GeSb2S2Te2 (space group R3m, No. 160), 2D sheet, 2L by optB88-vdW (remark: doubtful) -> work function 5.34 eV
Zr2WTiSe8 (space group C2/m, No. 12), 2D sheet, 1 monolayer by LDA -> work function 5.40 eV
Pt2Ni (space group P-3m1), (0001) surface, 12.9 Å film by GGA-PBEsol -> work function 5.54 eV
BaSnPCl (space group R3m), sheet, 4 layers by rev-vdW-DF2 (remark: doubtful) -> work function 3.64 eV
Li2Sn5 (space group P4/mbm, No. 127), (100) facet, 15.2 Å thick film by RPBE+D3 -> work function 3.59 eV
Hg2P3Cl (space group C2/c, No. 15), (001) facet, 15.0 Å thick film by PBE+D3 -> work function 5.34 eV
LaNiBN (space group P4/nmm, No. 129), (001) facet, 7.5 Å thick film by GGA-PBEsol -> work function 2.21 eV
CaSb2 (space group P21/m), (010) surface, 10.7 Å film by GGA-PBE -> work function 3.99 eV
Ti2N (space group I41/amd), (001) surface, 10.9 Å film by RPBE -> work function 3.35 eV
LiCdO2 (space group R-3m, No. 166), (11-20) facet, 4.8 Å thick film by GGA-PBEsol -> work function 5.43 eV
NiRu (space group R-3m, No. 166), (11-20) facet, 7.9 Å thick film by GGA-PBE -> work function 4.53 eV
CoNiSi4 (space group Pmmn, No. 59), (100) facet, 3.8 Å thick film by r²SCAN -> work function 4.70 eV